Computed values

compound  symmetry  case  method  result
Ba4Hf2ZrTiO12  I4mm  -1.5% uniaxial strain along [100], other dimensions held  GGA-PBE  average nearest-neighbor distance ⟨dNN⟩ 2.209 Å; smallest first-neighbour distance of titanium 1.927 Å; longest Ti–neighbour distance in the first coordination sphere 2.123 Å
ordered Ge₀.₅Si₀.₅O₂  #65  ε_biax = +2.4% in the (001) plane, all other strains zero  GGA-PBEsol  average nearest-neighbor distance ⟨dNN⟩ 1.834 Å; smallest first-neighbour distance of silicon 1.806 Å; longest Si–neighbour distance in the first coordination sphere 1.857 Å